Er2Co17B3 in R-3m by GGA-PBE -> volume 11.8 A^3/atom